First-principles data

cubic PtPdTi6 in Pm-3, cubic (under biaxial strain of +0.75% in the (110) plane) was studied in PET-OMat-S (machine-learned potential), where its lowest optical phonon at the zone centre (negative if imaginary) equals 119.4 cm⁻¹. trigonal GeSSe in P3m1, trigonal was studied in r²SCAN+D3(BJ), where its lowest optical phonon at the zone centre (negative if imaginary) equals 20.38 cm⁻¹. Within GGA-PBEsol, rhombohedral AgNiIrBa in R3m, rhombohedral is found to have a lowest optical phonon at the zone centre (negative if imaginary) of 56.60 cm⁻¹, a resistivity from phonons at 300 K (in the basal plane) of 17.24 μΩ cm, a resistivity from phonons at 300 K (along c) of 32.64 μΩ cm, an electron-phonon coupling constant λ of 0.128 and an electrons' mean free path at 300 K of 18.77 nm. Within r²SCAN, monoclinic CaSrBa2O4 in P2/m, monoclinic is found to have a lowest optical phonon at the zone centre (negative if imaginary) of 63.16 cm⁻¹. Within r²SCAN, orthorhombic BiIn2SbO8 in Immm, orthorhombic is found to have a lowest optical phonon at the zone centre (negative if imaginary) of 74.38 cm⁻¹. AlB2-type zirconium boride in P6/mmm, hexagonal (sheared by +2.25% between the [11-20] and [1-100] axes) was studied in SOGGA, where its lowest optical phonon at the zone centre (negative if imaginary) equals 460.0 cm⁻¹. Within r²SCAN+D3(BJ), tetragonal ZnPtSi4N4 in P42/mcm, tetragonal is found to have a lowest optical phonon at the zone centre (negative if imaginary) of -42.94 cm⁻¹, a mean electronic relative permittivity of 4.491 and a long-wavelength refractive index (mean over directions) of 2.119. Within PBEsol+D3(BJ), fluorite-type strontium dichloride (under uniaxial strain of -0.8% in the [110] direction) is found to have a lowest optical phonon at the zone centre (negative if imaginary) of 152.3 cm⁻¹. Within GGA-PBEsol, rhombohedral In2Zn3O6 in R3m, rhombohedral (under biaxial strain of +3% in the (0001) plane, other dimensions fixed) is found to have a lowest optical phonon at the zone centre (negative if imaginary) of 55.09 cm⁻¹. cubic Rh6Sc2B in Fm-3m, cubic was studied in PET-MAD-S 1.6 (machine-learned potential), where its lowest optical phonon at the zone centre (negative if imaginary) equals 105.4 cm⁻¹. Sn4Se5 in I4/m (on the lattice of Sn4S5) was studied in GGA-PBEsol, where its lowest optical phonon at the zone centre (negative if imaginary) equals 18.49 cm⁻¹. tetragonal Lu2Ba3O7 in I4/mmm, tetragonal was studied in r²SCAN, where its lowest optical phonon at the zone centre (negative if imaginary) equals 59.48 cm⁻¹.